First-principles data

Calculations on a Ga vacancy with added H near the interface of amorphous SiO2 on β-Ga2O3(-201) (2.5 Å into the β-Ga2O3 from interface 1) with DFT-r2SCAN (remark: one site in one model; includes a wider rearrangement of the stack; the same calculation in HSE06 missed its lab check) yield a charge transition level (CTL) +2/+1 with the β-Ga2O3 VBM set to zero of 0.42 eV, a charge transition level (CTL) +1/0 with the β-Ga2O3 VBM set to zero of 0.55 eV and a charge transition level (CTL) 0/-2 with the β-Ga2O3 VBM set to zero of 1.30 eV. Calculations on C on O's site with added H near the interface of amorphous Al2O3 on β-Ga2O3(-201) (at a depth of 0.8 Å inside the β-Ga2O3, measured from interface 1) with TASK (remark: one site in one model; a metastable level in HSE06; the passivant doesn't stay bonded at the defect; includes a wider rearrangement of the stack; an unsure charge correction; the same calculation in HSE06 missed its lab check) yield a charge transition level (CTL) +5/+4 with the β-Ga2O3 VBM set to zero of 2.96 eV.